Simulation summary

With r2SCAN on HSE06 geometries, we obtain for Ag on a lattice site in diamond (C) (charge state -2, total spin 1/2, point group approx. Cs) a net unpaired spin on all silver atoms combined of 0.21 electrons and a net unpaired spin on all carbon atoms combined of 0.79 electrons.

With optB88-vdW//rev-vdW-DF2, we obtain for OH* on N(CH₃)₂-precovered Mo(110), 4.5 N(CH₃)₂ nm⁻² (periodic surface cell of 1.12 square nanometres) (remark: the same calculation in rev-vdW-DF2 missed its lab check on clean surfaces) a formation energy ΔE_f with respect to gaseous H₂O and H₂ of -1.09 eV and an adsorption energy penalty vs. the clean surface (positive = weaker binding) of 0.38 eV.

With binary-encounter-Bethe (BEB) theory on Hartree-Fock orbitals with an ωB97M-V threshold, we obtain for gaseous Ga(SiH3)2 (name: bis(silyl)gallium) (remark: this method missed its lab check) a maximum total electron-impact ionization cross section of 12.6 Å².

Calculations on hydrogen atom adsorbed on Al/Ni-terminated NiAl (110) at a CH₃ precoverage of 7.5 per nm² (periodic surface cell of 0.94 square nanometres) with rev-vdW-DF2 (remark: this method missed its lab check on clean surfaces; the layer rearranges into a lower form than its reference) yield a ΔE_f (vs. H₂(g)) of -0.34 eV and an adsorption energy penalty vs. the clean surface (positive = weaker binding) of -0.03 eV.

With r2SCAN+rVV10, we obtain for the reaction Ge-Se + H2O → Ge-OH + H-Se of one molecule with one Ge-Se bond in glassy GeSe₂ (at one 2.4 Å bond picked for a low product, with the attacked Ge bonded to 4 Se, and the leaving Se to 1 Se and 1 Ge at an angle of 108° to the bond, with the molecule beside it, before it reacts) (remark: a learned potential made the glass) a distance of the departing selenium atom from the attacked germanium atom of 2.41 Å, a separation between the Ge under attack and the incoming molecule's O of 5.30 Å, a distance d(O–H) between the molecule's O and the H being transferred of 0.98 Å and a distance between the leaving Se and the transferred H of 4.99 Å.

Calculations on an O atom (bonded to C, and to Y of the surface) of intact adsorbed HCOOH on bixbyite Y₂O₃ exposing an adsorbate-free (111) plane (surface concentration Γ = 0.52 nm⁻²) with r2SCAN ΔSCF on r2SCAN+rVV10 geometries (remark: not checked against measurements; at best metastable, as a reacted form is lower) yield an O 1s XPS chemical shift referenced to the O atom bonded to C in the free HCOOH molecule of -3.53 eV, an O 1s CLS in the initial-state approximation, relative to O bonded to C in isolated HCOOH molecules of -1.58 eV and a core-hole screening part of the O 1s CLS relative to O bonded to C in an isolated HCOOH molecule of -1.95 eV.

With rev-vdW-DF2, we obtain for the reaction Rh(EtCp)(cod)* → Rh(EtCp)* + cod* on Rh(211) precovered with 7.9 NH per nm² (1.78 nm² cell, cod: 1,5-cyclooctadiene) (remark: DFT didn't follow the whole path) a stretched Rh-C bond length in the TS geometry (bond breaking) of 2.15 Å, a magnitude of the imaginary vibrational wavenumber at the saddle point, slab kept rigid of 151 cm⁻¹, a net adsorbate charge at the transition state from Bader analysis of 0.07 e and a ZPE correction to the forward barrier of -0.04 eV.

Calculations on the complex formed by a Zr substitutional on In and an In vacancy in c-In₂O₃ (charge -1, spin 1/2, on the In site with 6 O at a mean 2.18 Å and the In site with 6 O at a mean 2.19 Å, about C1 symmetry, nucleus: In with 6 O at 2.12 to 2.22 Å, 2.16 Å from the atom with the most spin) with r2SCAN on HSE06 geometries (remark: this charge is never the stable one; the isotropic part lacks core polarization) yield an indium-115 isotropic HFC constant of -127 MHz and an axial component of the ¹¹⁵In hyperfine tensor, (A∥ − a_iso)/2 of -2.20 MHz.

Calculations on a C atom (bonded to 2 H, and to O and Al of the surface) of intact adsorbed CH2 on bare alpha-Al₂O₃ (0001) (surface concentration Γ = 0.73 nm⁻²) with HSE06 ΔSCF on r2SCAN+rVV10 geometries yield a C 1s BE (vs. E_vac of the adsorbate-free surface, one-point calibration to experiment) of 289.80 eV.

Calculations on the complex formed by a Fe substitutional on Ga and a Zn substitutional on Ga in alpha-GaN (charge -1, spin 5/2, about Cs symmetry, nucleus: Ga with 4 N at 1.91 to 1.96 Å, 3.16 Å from the atom with the most spin, mean of 2 alike) with PBEsol on HSE06 geometries yield a ⁶⁹Ga quadrupolar coupling constant C_Q of -8.55 MHz and a Voronoi atomic spin population ρ of 0.019 electrons.

With LAK on r2SCAN geometries, we obtain for an O atom (neighbours Ga at 1.83 Å (which has 4 O), Zn at 1.85 Å (3 O), Zn at 2.01 Å (4 O); 2.59 Å from the defect) at an O vacancy (charge 0; the missing O was bonded to 2 Ga and 1 Zn; nearest metals Ga at 1.5 Å, Ga at 1.6 Å, Zn at 2.4 Å, Ga at 3.3 Å and Zn at 3.5 Å) in amorphous In-Ga-Zn-O (In:Ga:Zn = 1:3:6) (remark: such values missed their lab check; a learned potential made the glass) a C_Q(¹⁷O) of 4.26 MHz and a quadrupolar asymmetry parameter η_Q of 0.49.

Calculations on the reaction MoF* → Mo* + F* on Si-terminated Mo3Si(110) precovered with 5.9 F per nm² (1.35 nm² cell) with harmonic transition-state theory on RPBE//rev-vdW-DF2 (remark: the layer rearranges into a higher form than its reference, and a lower one may exist; the barrier may be too high, as the path starts above the reactants' lowest state; may be too fast, as any rise to the separated fragments isn't counted) yield a log10 of the forward rate coefficient in s⁻¹ at 200 °C of -1.9, a log10 of the forward rate coefficient in s⁻¹ at 300 °C of 0.5 and a log10 of the forward rate coefficient in s⁻¹ at 400 °C of 2.3.

With RPBE on r2SCAN geometries, we obtain for vacancy-assisted Y migration in AuAl₂ (Fm3̄m, No. 225) (Al-site substitutional–vacancy pair, vacancy also on the Al site) (remark: the same calculation in r2SCAN missed its lab check; may not be converged with the cell's size) an extrinsic diffusion activation energy (fixed vacancy concentration) of 0.37 eV.

Calculations on gaseous NO3 (name: the neutral radical of the nitrato ligand) with binary-encounter-Bethe (BEB) theory on G0W0 levels//ωB97X-D3(BJ) (remark: this method missed its lab check) yield a maximum total electron-impact ionization cross section of 5.75 Å².

With DFT-PBEsol, we obtain for the band of the bend of OH bonded to Ru (one mode per cell) at the reacting site after the step O-Ru(C5H5)* + H2O → O-Ru(OH)* + CpH (earlier: RuCp2 binds at O-H and loses Cp as CpH) on α-cristobalite SiO2(101) with 4.9 single silanols per nm² (1.6 nm² cell) (remark: not checked against measurements; the product may have lower forms) an absolute IR intensity A per cell (E-field perpendicular to the surface) of 59 km/mol.

Calculations on an O atom (bonded to 3 Ga; 2.72 Å from the defect) at an O vacancy holding one H (charge -1; as H on metal; the missing O was bonded to 3 Ga; nearest metals Ga at 1.7 Å, Ga at 1.8 Å, Ga at 2.2 Å, In at 3.2 Å and Ga at 3.4 Å) in amorphous In-Ga oxide (In:Ga = 1:5) with DFT (r2SCAN) (remark: such values missed their lab check; a learned potential made the glass; metals trap two of the electrons, and in HSE06 such forms are almost never as stable as charge +1) yield a C_Q(¹⁷O) of 6.19 MHz and a quadrupolar asymmetry parameter η_Q of 0.15.

Calculations on an H atom (of a hydroxyl; nearest O at 0.978 and 1.96 Å; its O has Ga at 2.03 Å (which has 5 O), Ga at 2.05 Å (6 O), Ga at 2.28 Å (6 O)) at interstitial H (charge +1; as a hydroxyl; nearest metals Ga at 2.4 Å, Ga at 2.5 Å, In at 2.7 Å, Ga at 2.9 Å and Ga at 3.0 Å) in amorphous In-Ga-Zn-O (In:Ga:Zn = 2:3:1) with LAK on r2SCAN geometries (remark: such values missed their lab check, which had only other elements; a learned potential made the glass) yield a ²H QCC (C_Q) of 0.252 MHz and a quadrupolar asymmetry parameter η_Q of 0.09.

With DFT (r2SCAN), we obtain for Mg hopping between interstitial positions in TaN (P6̄m2, No. 187) a Bader charge on Mg at the saddle point of 1.53 e, a magnetic moment of Mg at the transition state of 0 μ_B, a saddle-point relaxation volume of 22.0 Å3, a nearest magnesium-nitrogen distance at the transition state of 1.82 Å and a nearest magnesium-tantalum distance at the transition state of 2.30 Å.

With ωB97M-V/SMD//B3LYP-D4, we obtain for the NH₂O⁻-induced splitting of the Si–N bond of the water-solvated silicon nitride cluster Si(NH₂)₂F-NHSiH₃ (plus 3 explicit H2O, etchant conc. 1 M, proceeding associatively) (remark: this method missed its lab check; ωB97M-V's Si-N barriers are far below those from measured etch rates) a gas-phase electronic component of the free-energy barrier at 25 °C of 74.0 kJ/mol, a continuum solvation term of the activation Gibbs energy ΔG‡ at 25 °C of 2.9 kJ/mol, a ΔZPVE term in ΔG‡ (25 °C) of -12.1 kJ/mol, a thermal enthalpy contribution to ΔG‡ at 25 °C of 1.7 kJ/mol and a -TΔS term in the Gibbs free energy barrier at 25 °C of -4.8 kJ/mol.

Calculations on 2H-WSe2 (P63/mmc) with Cl on 1.56% of the Se sites (5.0×10²⁰ cm⁻³) (bulk layered crystal, periodic array of neutral dopants, at the undoped r2SCAN+rVV10 lattice, no spin-orbit coupling) with r2SCAN on r2SCAN+rVV10 geometries (remark: not checked against measurements) yield an impurity potential seen by electrons 0.02 eV from E_C at a crystal momentum transfer of 1.10 Å⁻¹ (rms matrix element × V_cell) of 36 eV Å³.

Calculations on the reaction SiH3* + H* → SiH2* + H2(g) (elimination from an adsorbed fragment; the group's H leaves with the other site's H) at neighbouring atoms of two dimers in one row (Ge-SiH3 and Ge-H) on otherwise H-saturated Ge(001)(2×1) (2.56 nm² simulation cell) with HSE06-D3(BJ)//r2SCAN+rVV10 with a ωB97M-V cluster correction (remark: not checked against measurements) yield an overall reaction energy, products separated of 1.24 eV and a reaction energy, final state = products on the surface before desorption of 1.16 eV.

With ωB97M-V/C-PCM//B3LYP-D4 with no outer waters, we obtain for the reaction [RuO(OH)₄] + C₂H₄O₂ ⇌ [RuO₂(C₂H₃O₂)(OH)(H₂O)] + H₂O in aqueous solution (ligand, in any protonation state: acetate) (remark: not checked against measurements, and ωB97M-V/SMD's mean absolute error on binding constants is 9.3 log units) a log K at 25 °C of -4.6.

Calculations on an O atom (bonded to 1 Si at 1.62 Å and 1 Hf at 1.94 Å with an angle of 178°; 2.1 Å from the defect's centre; 0.5 Å into the amorphous HfSiO4 from the interface) at an O vacancy (charge 0; 0.4 Å into the amorphous HfSiO4 from the interface) in a stack of Si(001) with an overlayer of HfSiO₄ with r2SCAN ΔSCF on HSE06 geometries (remark: atoms' shifts narrowly missed their lab check; one small model of the interface) yield a defect-induced shift in the O 1s binding energy of the same atom of -0.47 eV.

With r2SCAN on HSE06 geometries, we obtain for the complex formed by a Be substitutional on B and a N vacancy in c-BN (charge +1, spin 1/2, about C3v symmetry, nucleus: B with 4 N at 1.55 to 1.57 Å, 2.57 Å from the atom with the most spin, mean of 3 alike, the higher in isotropic coupling's size of 2 such) (remark: the sign means little, as η is near 1) a C_Q(¹¹B) of 0.27 MHz.

With harmonic transition-state theory on RPBE//rev-vdW-DF2, we obtain for the reaction Ru(acac)2(CO)2* → Ru(acac)2(CO)* + CO* on Ru(0001) precovered with 4.4 C2H5 per nm² (1.59 nm² cell, acac: acetylacetonate) (remark: the layer rearranges into a higher form than its reference, and a lower one may exist; the search may have missed a lower arrangement of the layer; any barrier to entering the layer is left out; may be too fast, as any rise to the separated fragments isn't counted) a common logarithm of the reaction probability per surface collision from the gas phase at 300 °C, layer blocking not included of -43.4.

With r2SCAN ΔSCF on r2SCAN+rVV10 geometries, we obtain for a Ru atom (bonded to 7 C, and to 2 Al and Ru of the surface) of intact adsorbed (2,4-dimethylpentadienyl)(ethylcyclopentadienyl)ruthenium on pristine RuAl(110) (surface concentration Γ = 1.00 nm⁻²) (remark: its lab check passed, but had no case like this; partly dissociated, with a bond stretched by over 18%; less sure for a transition metal in a compound) a Ru 3d5/2 binding energy shift relative to the substrate peak of 1.19 eV, an initial-state Ru 3d5/2 chemical shift referenced to the substrate signal of 1.33 eV and a Ru 3d5/2 XPS shift due to final-state effects, measured from the substrate's own peak of -0.14 eV.

With r2SCAN+rVV10 on rescaled rev-vdW-DF2 geometries, we obtain for outward diffusion of fluorine at the Si-terminated hexagonal MoSi₂(101̄1) surface (9.8 F/nm² adlayer (7 per cell), initial state: weakest-bound atom at its most stable site up to 2.15 Å deep, final state: at its most stable surface site, others adsorbed throughout) (remark: not checked against measurements; a whole plane shifted sideways, so it may depend on the slab's size; the saddle leads to a state with another adatom moved; not the effective barrier, as the route passes a lower minimum that would trap the atom) a saddle-point energy relative to the initial site, ZPE not included of 0.01 eV.

With HSE06 on r2SCAN geometries, we obtain for Si₃Ge (space group P-4m2) in which Mg replaces 2.08% of the Si atoms (7.5×10²⁰ cm⁻³) (ordered alloy, neutral dopants (periodic supercell), site neighbored by 2 Si and 2 Ge, pristine r2SCAN lattice, site symmetry mm2, spin-orbit coupling excluded) (remark: not checked against measurements; unreliable, as the coarse k-mesh may polarize the carriers falsely; its carriers are neither clearly free nor bound) a total magnetization per dopant atom of 0.80 μ_B, a Mg magnetic moment of 0.02 μ_B and a spin magnetic moment on the atoms coordinating Mg of 0.20 μ_B.

With r2SCAN-D4//ωB97X-D3(BJ), we obtain for the reaction Ti(CH₃)Cl₃(g) + SiHCl₃(g) → Ti(SiCl₃)(CH₃)Cl₂(g) + HCl(g) (remark: not checked against measurements) a heat of reaction ΔH at 298 K of 187.0 kJ/mol.

With r2SCAN+rVV10, we obtain for the reaction Se-Se + H2O → Se-OH + H-Se of one molecule with one Se-Se bond in glassy As₂Se₃ (at one 2.36 Å bond picked for a low transition state, with the attacked Se bonded to 1 Se and 1 As, and the leaving Se to 1 Se and 1 As at an angle of 99° to the bond, at the transition state) (remark: a learned potential made the glass; a higher saddle may lie on the way) a Bader charge on Se at the site of attack of 0.20 e, a q_Bader(leaving Se) of -0.35 e, a net atomic charge of the molecule's O from Bader analysis of -1.08 e and a Bader charge of the transferred hydrogen of 0.30 e.

Calculations on a self-supporting film (orientation (110), thickness 1.84 nm) of Co (Fm3̄m, No. 225) (15-atomic-layer-thick film) with DFT-PBEsol (remark: this method missed its lab check on elements' work functions) yield a work function of 4.50 eV.

With r2SCAN on HSE06 geometries, we obtain for the complex formed by Sb on a lattice site and Se on a lattice site in Si-I (charge 0, spin 1/2, about C3v symmetry, nucleus: Sb with 3 Si at 2.54 to 2.55 Å, part of the defect, 3.94 Å from the atom with the most spin) (remark: probably depends on the cell's size) an e²qQ/h for ¹²¹Sb of 226 MHz and a Voronoi atomic spin population ρ of 0.006 electrons.